Computed values

When Gd3Co2Ge3 (Cmcm) is calculated with r2SCAN, the states at the Fermi level per eV per atom of its element (Gd 5d) is 0.29, the states at the Fermi level per eV per atom of its element (Gd 4f) is 0.022, the states at the Fermi level per eV per atom of its element (Co 3d) is 0.46, the states at the Fermi level per eV per atom of its element (Ge 4s) is 0.011 and the states at the Fermi level per eV per atom of its element (Ge 4p) is 0.18. When Sr2Pd2Bi3 (Cmcm) is calculated with r2SCAN+rVV10, the states at the Fermi level per eV per atom of its element (Sr 4d) is 0.22, the states at the Fermi level per eV per atom of its element (Pd 4d) is 0.21, the states at the Fermi level per eV per atom of its element (Bi 6s) is 0.026 and the states at the Fermi level per eV per atom of its element (Bi 6p) is 0.39. We ran r2SCAN on CaNiAl5 (P4/mmm) and found that its states at the Fermi level per eV per atom of its element (Ca 3d) is 0.30, its states at the Fermi level per eV per atom of its element (Ni 3d) is 0.26 and its states at the Fermi level per eV per atom of its element (Al 3p) is 0.21. We ran r2SCAN+U on Mn2IrO6 (Pnnm) and found that its states at the Fermi level per eV per atom of its element (Mn 3d) is 0.044, its states at the Fermi level per eV per atom of its element (Ir 5d) is 0.13 and its states at the Fermi level per eV per atom of its element (O 2p) is 0.022. We ran r2SCAN+rVV10 on CsK2Pt3P2 (R-3m) and found that its states at the Fermi level per eV per atom of its element (Pt 5d) is 0.67 and its states at the Fermi level per eV per atom of its element (P 3p) is 1.09. We ran r2SCAN on Sc2AgZn3 (Pmm2) and found that its states at the Fermi level per eV per atom of its element (Sc 3d) is 1.12, its states at the Fermi level per eV per atom of its element (Ag 4d) is 0.055 and its states at the Fermi level per eV per atom of its element (Zn 3d) is 0.012. When ZrMnIr2 (P4/mmm) is calculated with r2SCAN, the states at the Fermi level per eV per atom of its element (Zr 4d) is 0.20, the states at the Fermi level per eV per atom of its element (Mn 3d) is 0.20 and the states at the Fermi level per eV per atom of its element (Ir 5d) is 0.23. When Ca4InGe4 (C2/c) is calculated with r2SCAN, the states at the Fermi level per eV per atom of its element (Ca 3d) is 0.19, the states at the Fermi level per eV per atom of its element (In 5s) is 0.044, the states at the Fermi level per eV per atom of its element (In 5p) is 0.29, the states at the Fermi level per eV per atom of its element (Ge 4s) is 0.019 and the states at the Fermi level per eV per atom of its element (Ge 4p) is 0.21. When CaRh4Ge2 (P42/mnm) is calculated with r2SCAN, the states at the Fermi level per eV per atom of its element (Ca 3d) is 0.15, the states at the Fermi level per eV per atom of its element (Rh 4d) is 0.80, the states at the Fermi level per eV per atom of its element (Ge 4s) is 0.043 and the states at the Fermi level per eV per atom of its element (Ge 4p) is 0.25. When manganese antimonate (MnSb2O6) (C2/m) is calculated with r2SCAN+U, the states at the Fermi level per eV per atom of its element (Mn 3d) is 0.58, the states at the Fermi level per eV per atom of its element (Sb 5s) is 0.017, the states at the Fermi level per eV per atom of its element (Sb 5p) is 0.007 and the states at the Fermi level per eV per atom of its element (O 2p) is 0.064. When Ca3Pd2Pt7 (R-3m) is calculated with r2SCAN, the states at the Fermi level per eV per atom of its element (Ca 3d) is 0.095, the states at the Fermi level per eV per atom of its element (Pd 4d) is 0.41 and the states at the Fermi level per eV per atom of its element (Pt 5d) is 0.55. We ran r2SCAN on MnPtCuZn (F-43m) and found that its states at the Fermi level per eV per atom of its element (Mn 3d) is 0.33, its states at the Fermi level per eV per atom of its element (Pt 5d) is 0.18, its states at the Fermi level per eV per atom of its element (Cu 3d) is 0.072 and its states at the Fermi level per eV per atom of its element (Zn 3d) is 0.006. We ran r2SCAN on Mg2Al3Ge (R-3m) and found that its states at the Fermi level per eV per atom of its element (Al 3p) is 0.29, its states at the Fermi level per eV per atom of its element (Ge 4s) is 0.089 and its states at the Fermi level per eV per atom of its element (Ge 4p) is 0.36. We ran r2SCAN on La9Ga4 (I4/m) and found that its states at the Fermi level per eV per atom of its element (La 5d) is 0.91, its states at the Fermi level per eV per atom of its element (La 4f) is 0.11, its states at the Fermi level per eV per atom of its element (Ga 4s) is 0.024 and its states at the Fermi level per eV per atom of its element (Ga 4p) is 0.29. We ran r2SCAN on ZrOsAs (P-62m) and found that its states at the Fermi level per eV per atom of its element (Zr 4d) is 0.90, its states at the Fermi level per eV per atom of its element (Os 5d) is 0.84, its states at the Fermi level per eV per atom of its element (As 4s) is 0.038 and its states at the Fermi level per eV per atom of its element (As 4p) is 0.18. We ran r2SCAN on Ba2Mg6Al3 (P-62m) and found that its states at the Fermi level per eV per atom of its element (Ba 5d) is 0.86 and its states at the Fermi level per eV per atom of its element (Al 3p) is 1.24.